DFT results

C16H28N2O4 (space group No. 2) by r2SCAN+rVV10 → mean C Bader volume 8.7 Å³, mean H Bader volume 6.3 Å³, mean O Bader volume 15.5 Å³, mean N Bader volume 9.7 Å³
Hg3H2As2O8 (space group No. 15) by r2SCAN+rVV10 → bulk modulus B_0 51 GPa
KAgBaCl4 (space group No. 11) by r2SCAN+rVV10 → 3p orbital population per Cl atom (occupied states) 5.7, centre of gravity of the occupied Cl 3p states with respect to the top of the valence band -2.19 eV
Rb2CaUTe4 (space group No. 10) by r2SCAN+rVV10 → maximum sphere-projected spin moment 2.15 Bohr magnetons
BaLaMnO4 (space group I4mm) by r2SCAN+U → C11 217 GPa, C12 66.3 GPa, C13 104 GPa, C33 118 GPa, C44 70.4 GPa, C66 74.7 GPa
Lu2Pd2In (space group No. 127) by DFT-r2SCAN → formation energy -0.91 eV per atom
Ca4Au5In (space group No. 123) by DFT-r2SCAN → imaginary dielectric function ε_2 (interband only) at 0.5 eV 68, imaginary dielectric function ε_2 (interband only) at 0.75 eV 52, imaginary dielectric function ε_2 (interband only) at 1 eV 27, imaginary dielectric function ε_2 (interband only) at 1.25 eV 16, imaginary dielectric function ε_2 (interband only) at 1.5 eV 11, imaginary dielectric function ε_2 (interband only) at 2 eV 9.2
Hf6MnAu2 (space group No. 26) by DFT-r2SCAN → volume 19.8 Å³/atom
Sr2Ir2Ga2B (space group No. 12) by DFT-r2SCAN → Drude plasma frequency 3.17 eV, rms electron group velocity at E_F 4.34 ×10⁵ m/s, resistivity–mean free path product (ρλ) 23.1 ×10⁻¹⁶ Ω m², lowest Drude plasma frequency 2.37 eV, Drude plasma energy (maximum over directions) 3.68 eV, ρλ along the most favorable axis 17.7 ×10⁻¹⁶ Ω m²
CsLiCd3O4 (space group Cm) by DFT-HSE06 → theoretical direct band gap 2.28 eV, theoretical band-gap energy (incl. SOC) 2.28 eV
VNi6 (space group R-3m) by DFT-r2SCAN → (ρλ)_max (worst transport axis) 13.3 ×10⁻¹⁶ Ω m²
K2CdSb(SH)S3 (space group No. 2) by r2SCAN+rVV10 → VB1–VB2 splitting 0.02 eV
TmHg3 (space group P63/mmc) by DFT-r2SCAN → reflectivity at 450 nm 63 %, reflectivity at 550 nm 68 %, reflectivity at 633 nm 76 %, reflectivity at 650 nm 76 %
Ti2Ge (space group P63/mmc) by DFT-r2SCAN → volume-normalised absorption cross-section of a small spherical particle in water over 400–700 nm 14 μm²/μm³, volume-normalised absorption cross-section of a small spherical particle in water over 700–1350 nm 4.6 μm²/μm³
HfTiPd (space group No. 129) by DFT-r2SCAN → Bader partial charge averaged over Ti sites 0.83 e, Bader partial charge averaged over Pd sites -1.51 e
Li5NiF8 (space group No. 65) by r2SCAN+U → mean Li Bader volume 2.9 Å³, mean Ni Bader volume 6.9 Å³, mean F Bader volume 14.0 Å³